At the hybrid DFT (HSE06) level, the C(O)–V(O) pair in monoclinic hafnium(IV) oxide (first O site 3-coordinate by Hf, mean 2.08 Å, second O site 3-coordinate by Hf, mean 2.08 Å, spin-only moments 1 μB (charge +3) and 0 μB (charge +2), charge +2 in a higher-lying local minimum) (remark: it has rearranged away from the named sites; one charge is never the lowest (negative U)) shows a generalised configuration coordinate offset ΔQ between the +3 and +2 charge states of 3.72 amu^½ Å and a max. atomic displacement, +3/+2 of 0.21 Å. According to hybrid DFT (HSE06), vanadium (V, which isn't a vacancy) on Ga's site in beta-Ga2O3 [C2/m] (on the Ga site with 6 O neighbours at a mean 2.00 Å, net spin 1 μB at charge +1 and 2 μB at charge 0) has a generalised configuration coordinate offset ΔQ between the +1 and 0 charge states of 1.40 amu^½ Å and a max. atomic displacement, +1/0 of 0.11 Å.